compound, symmetry, system, functional, remark, result
rhombohedral Li7O6Ta, No. 146, +1.2% uniaxial strain along [0001], WC, -, energy difference ΔE with respect to the unstrained lattice 0.539 meV per atom; uniaxial stress σ (positive in tension) 1.563 GPa
zinc-blende Si0.5Ge0.5, -, +1.5% biaxial strain in the (111) plane, r2SCAN meta-GGA, -, "energy difference ΔE with respect to the unstrained lattice 5.836 meV per atom; average in-plane normal stress (+ tensile, − compressive) 2.960 GPa"
RbK2LaBr6, R3, -0.5% biaxial strain in the (0001) plane, r2SCAN meta-GGA, -, "energy difference ΔE with respect to the unstrained lattice 0.121 meV per atom; average in-plane normal stress (+ tensile, − compressive) -0.092 GPa"
rutile GeO2, -, -2.25% biaxial strain in the (110) plane, OFR2, -, "energy difference ΔE with respect to the unstrained lattice 21.07 meV per atom; average in-plane normal stress (+ tensile, − compressive) -16.31 GPa"
tetragonal AuInO4Ra2, No. 123, -0.75% biaxial strain in the (110) plane, PET-MAD-S 1.6 (machine-learned potential), -, "energy difference ΔE with respect to the unstrained lattice 1.137 meV per atom; average in-plane normal stress (+ tensile, − compressive) -1.252 GPa"
tetragonal Ag2Br3Cl2Cs3, No. 139, "+2% uniaxial strain along [110], other dimensions held", r2SCAN+SOC, -, energy difference ΔE with respect to the unstrained lattice 1.637 meV per atom; uniaxial stress σ (positive in tension) 0.677 GPa
rhombohedral CdMgSSe, No. 160, -1.5% biaxial strain in the (0001) plane, r2SCAN meta-GGA, -, "energy difference ΔE with respect to the unstrained lattice 3.475 meV per atom; average in-plane normal stress (+ tensile, − compressive) -1.460 GPa"
tetragonal Pd3Pt2, No. 139, "+1.5% biaxial strain in the (110) plane, other dimensions held", SevenNet-l3i5 (machine-learned potential), -, "energy difference ΔE with respect to the unstrained lattice 8.234 meV per atom; average in-plane normal stress (+ tensile, − compressive) 5.410 GPa"
tetragonal Al2SeSn, No. 122, +1% biaxial strain in the (110) plane, PET-MAD-S 1.6 (machine-learned potential), -, "energy difference ΔE with respect to the unstrained lattice 1.729 meV per atom; average in-plane normal stress (+ tensile, − compressive) 1.032 GPa"
YSi2, P6/mmm, +2.4% uniaxial strain along [1-100], DFT-LDA, doubtful, energy difference ΔE with respect to the unstrained lattice -3.892 meV per atom
SnSi3, P3m1, +1.5% biaxial strain in the (0001) plane, GGA-PBEsol, -, "energy difference ΔE with respect to the unstrained lattice 5.177 meV per atom; average in-plane normal stress (+ tensile, − compressive) 2.361 GPa"
MgZnS2, P-4m2, +2% biaxial strain in the (001) plane, OFR2, -, "energy difference ΔE with respect to the unstrained lattice 3.052 meV per atom; average in-plane normal stress (+ tensile, − compressive) 1.379 GPa"
monoclinic Ga2In3N8Sc3, No. 10, -1.2% biaxial strain in the (010) plane, r2SCAN meta-GGA, -, "energy difference ΔE with respect to the unstrained lattice 4.391 meV per atom; average in-plane normal stress (+ tensile, − compressive) -5.241 GPa"
orthorhombic InScSe3Zn, No. 63, +2% biaxial strain in the (010) plane, r2SCAN+rVV10, -, "energy difference ΔE with respect to the unstrained lattice 5.261 meV per atom; average in-plane normal stress (+ tensile, − compressive) 1.702 GPa"
zinc-blende SeZn, No. 216, +1.5% uniaxial strain along [110], Stillinger-Weber (force field), -, energy difference ΔE with respect to the unstrained lattice 1.226 meV per atom; uniaxial stress σ (positive in tension) 1.195 GPa
rhombohedral CoF6Pt, No. 148, -0.8% biaxial strain in the (10-10) plane, SevenNet-l3i5 (machine-learned potential), -, "energy difference ΔE with respect to the unstrained lattice 0.336 meV per atom; average in-plane normal stress (+ tensile, − compressive) -0.507 GPa"
trigonal AlIn2N3, No. 156, "-3% biaxial strain in the (0001) plane, other dimensions held", GGA-PBEsol, -, "energy difference ΔE with respect to the unstrained lattice 29.46 meV per atom; average in-plane normal stress (+ tensile, − compressive) -11.93 GPa"
Ba2ZrTiN4, P4mm, +2.4% biaxial strain in the (001) plane, LAK, -, "energy difference ΔE with respect to the unstrained lattice 12.92 meV per atom; average in-plane normal stress (+ tensile, − compressive) 4.960 GPa"
rhombohedral BaF6Pb, No. 148, +4.5% shear strain between [1-100] and [0001], r2SCAN meta-GGA, -, energy difference ΔE with respect to the unstrained lattice 1.493 meV per atom; shearing stress 0.714 GPa
Ga3Al3P2Sb4, P3m1, -0.75% uniaxial strain along [11-20], r2SCAN meta-GGA, -, energy difference ΔE with respect to the unstrained lattice 0.326 meV per atom; uniaxial stress σ (positive in tension) -0.641 GPa
β-O2Pb, -, "+1.5% uniaxial strain along [100], other dimensions held", B3LYP, -, energy difference ΔE with respect to the unstrained lattice 0.954 meV per atom; uniaxial stress σ (positive in tension) 2.073 GPa
triclinic As3HgMgPSn2, No. 1, +0.75% biaxial strain in the (001) plane, PET-OMat-S (machine-learned potential), -, "energy difference ΔE with respect to the unstrained lattice 0.636 meV per atom; average in-plane normal stress (+ tensile, − compressive) 0.467 GPa"
In3GaAs3Sb, Pm, -0.75% uniaxial strain along [001], GGA-PBEsol, -, energy difference ΔE with respect to the unstrained lattice 0.365 meV per atom; uniaxial stress σ (positive in tension) -0.548 GPa
Cs2Pb2I2Cl3Br, Amm2, +5.4% shear strain between [100] and [001], GGA-PBEsol, -, energy difference ΔE with respect to the unstrained lattice 1.305 meV per atom; shearing stress 0.209 GPa